Calculated properties

YNiAlGa (space group Cmc21, orthorhombic)
functional: PET-OMat-S (machine-learned potential)
E_form: -0.6 eV atom⁻¹

KAu2AsO4 (space group I222)
functional: DFT (r2SCAN)
E_form: -0.9 eV atom⁻¹

Ca2BiI (space group P4/mmm)
functional: DFT (LDA)
remark: doubtful: it includes the strain energy of another functional's geometry
E_form: -1.3 eV atom⁻¹

ordered Hf0.5Ti0.5Se2 (space group C2/m, monoclinic)
functional: BEEF-vdW
E_form: -1.2 eV atom⁻¹

TlKIn2O2 (space group Cm)
functional: WC
remark: doubtful: it includes the strain energy of another functional's geometry
E_form: -0.9 eV atom⁻¹

BaSr2ZnSb2O (space group I4mm, tetragonal)
functional: hybrid DFT (HSE06)
remark: doubtful: it includes the strain energy of another functional's geometry
E_form: -1.2 eV atom⁻¹

NbCdI4 (space group C2/m)
functional: vdW-DF-cx
E_form: -0.8 eV atom⁻¹

K2SI3Br3 (space group Fmm2, orthorhombic)
functional: DFT (r2SCAN)
E_form: -0.9 eV atom⁻¹

ZrWCr4 (space group Pmma, orthorhombic)
functional: PET-OMat-S (machine-learned potential)
E_form: 0.0 eV atom⁻¹

Sc2Ga3 (space group Immm, orthorhombic)
functional: PET-MAD-S 1.6 (machine-learned potential)
E_form: -0.6 eV atom⁻¹

Na5InF8 (space group R-3m, rhombohedral), R-3m symmetry prior to optimization
functional: PET-MAD-S 1.6 (machine-learned potential)
E_form: -2.9 eV atom⁻¹

Hf2Nb3MoC4 (space group P3m1)
functional: PET-OMat-S (machine-learned potential)
E_form: -0.4 eV atom⁻¹

WSn3S2Se6 (space group P3m1)
functional: DFT (r2SCAN)
remark: doubtful: it includes the strain energy of another functional's geometry
E_form: -0.2 eV atom⁻¹

Ba2SrIn3Si3H3 (space group R3, rhombohedral)
functional: MACE-MPA-0 (machine-learned potential)
E_form: -0.4 eV atom⁻¹

AgAu4SbSn2 (space group Pmm2)
functional: PET-MAD-S 1.6 (machine-learned potential)
remark: doubtful: it relaxed to a cell whose proportions differ from the given one's by over 8%
E_form: 0.1 eV atom⁻¹

Zr6RuSi2 (space group P-62m, hexagonal)
functional: WC
remark: doubtful: it includes the strain energy of another functional's geometry
E_form: -0.6 eV atom⁻¹

Fe3Co2Pt4Ni3 (space group P2/m, monoclinic)
functional: PET-OMat-S (machine-learned potential)
E_form: -0.2 eV atom⁻¹

AgAlGeS4 (space group P1, triclinic)
functional: DFT (r2SCAN)
E_form: -0.6 eV atom⁻¹

Ca4Al2Ge2AsP (space group Pm)
functional: DFT (r2SCAN)
E_form: -0.9 eV atom⁻¹

ZrCrSb (space group Pnma, orthorhombic)
functional: DFT (r2SCAN)
E_form: -0.5 eV atom⁻¹

HgTiPt6 (space group P4/mmm)
functional: DFT (r2SCAN)
E_form: -0.5 eV atom⁻¹

Rb3K2LiSb2 (space group R-3m, rhombohedral)
functional: hybrid DFT (HSE06)
E_form: -0.5 eV atom⁻¹

V3Mo4 (space group I4/mmm, tetragonal)
functional: PET-OMAD-S (machine-learned potential)
E_form: -0.1 eV atom⁻¹

potassium trifluoroargentate(II) (space group Pm-3m, cubic)
functional: SevenNet-0 (machine-learned potential)
E_form: -1.8 eV atom⁻¹

TiCo4Al3 (space group I4/mmm, tetragonal)
functional: DFT-PBEsol
E_form: -0.6 eV atom⁻¹

6H-SiC (space group P63mc), started as P63mc (form 1)
functional: DFT-PBEsol
E_form: -0.3 eV atom⁻¹
observed: formation enthalpy = -65.2 kJ/mol (6H, 298 K)

Ta2W2S7Te (space group P3m1)
functional: HSE06+D3(BJ)
remark: doubtful: it includes the strain energy of another functional's geometry
E_form: -1.0 eV atom⁻¹

CoNi3Fe2 (space group P3m1, trigonal)
functional: N12
remark: doubtful: it includes the strain energy of another functional's geometry
E_form: 0.0 eV atom⁻¹

AgRu (space group P4/mmm, tetragonal)
functional: MS2
remark: doubtful
E_form: 0.7 eV atom⁻¹

BaCaZr2O6 (space group Amm2, orthorhombic)
functional: SevenNet-l3i5 (machine-learned potential)
E_form: -3.2 eV atom⁻¹

BaMn2O8 (space group P-3m1, trigonal)
functional: LAK
remark: doubtful: it includes the strain energy of another functional's geometry
E_form: -1.6 eV atom⁻¹

In7NSb6 (space group R3m, rhombohedral)
functional: DFT-PBEsol
E_form: 0.1 eV atom⁻¹